Simulation summary

crystal	method	Ru–C distance in the transition state, breaking bond [Å]	magnitude of the imaginary frequency at the transition state in the rigid-slab approximation [cm⁻¹]	net Bader charge on the adsorbate in the activated complex [e]	ΔZPE‡ (forward) [eV]
transfer of the CH₂C(CH)CH₂ ligand from adsorbed Ru(CH₂C(CH)CH₂) to the Ru(0001) surface, giving Ru* and CH₂C(CH)CH₂*	rev-vdW-DF2	2.71	124	-0.60	-0.04